Calculated properties

Formula	Symmetry	Functional	ΔEf [eV/atom]	experiment
LuAgBe3S5	R3m	r2SCAN meta-GGA	-1.26	-
copper antimony ditelluride	R3m	HSE06 hybrid DFT	-0.11	-
Na2TaAsO6	Fm-3m	r2SCAN meta-GGA	-2.20	-
LiRhIn2	Fm-3m	r2SCAN meta-GGA	-0.50	-
CsNb3O8	Cmcm	r2SCAN+rVV10	-2.88	-
CsRb2(BH4)3	Imm2	PBE0	-0.42	-
silver bromide	Cmcm	vdW-DF-cx	-0.26	AgBr (Fm-3m): formation enthalpy = -100.37 kJ/mol (298 K)
MgZn3Ti2O8	Cc	r2SCAN meta-GGA	-2.56	-
CsBr3Cl2	P63/mmc	r2SCAN+rVV10	-0.83	-
RbAuH2	I4/mcm	r2SCAN meta-GGA	-0.31	-
Hf6SbTe	C2	r2SCAN meta-GGA	-0.42	-
thallium antimony sulfide	P-1	r2SCAN meta-GGA	-0.39	-